When the Fe_C defect in TiC in Fm3̄m is calculated with RPBE on r²SCAN geometries, the Fe magnetic moment is 0.81 μB.

When Fe diffusion via vacancies in NbB₂ in P6/mmm (on Nb's site, paired with a vacancy of Nb) is calculated with optB86b-vdW on r²SCAN geometries, the transition-state iron magnetic moment is 0.4 μB.

When the Fe_B defect in HfB₂ in P6/mmm is calculated with optB86b-vdW on r²SCAN geometries, the Fe magnetic moment is 0.37 μB.